First-principles data

1. Si3H, isolated sheet, outermost H replaced by Cl: WC E_vac − E_CBM 4.7 eV
2. GaSb-I(1 1 0) slab, 17.1 Å thick film: WC E_vac − E_CBM 4.1 eV; vs experiment: electron affinity = 4.06 eV (single crystal, (110) face, photoelectric threshold minus gap)